DFT results

Task: estimate the GGA-PBEsol result for the band of the bend of CH bonded to two C and Ru (mixed with the C-C stretch of CH bonded to two C and Ru; the 2nd highest in wavenumber of 4 such; 2 modes per cell) at the reacting site after the step O-H* + Ru(EtCp)(dmpd) → O-Ru(EtCp)* + Hdmpd (dmpd = 2,4-dimethylpentadienyl) on OH-covered monoclinic HfO₂(-111) (2.3 terminal OH nm⁻², 2.3 bridging OH nm⁻²) (supercell cross-section 1.3 nm²) (remark: such values missed their lab check in r2SCAN+rVV10; the product may have lower forms).
Answer: intensity-weighted average harmonic wavenumber 1187 cm^-1

Q: What does GGA-PBEsol give for the band of the bend of CH bonded to two C (the 6th highest in wavenumber of 9 such; one mode per cell) at the reacting site after the step N-H* + SiPh(OMe)3 → N-SiPh(OMe)2* + MeOH on β-Si₃N₄(0001) functionalized with NH₂ at 6.0/nm² and NH at 6.0/nm² (supercell cross-section 1.5 nm²) (remark: such values missed their lab check in r2SCAN+rVV10; the product may have lower forms)?
A: The harmonic wavenumber is 908 cm^-1.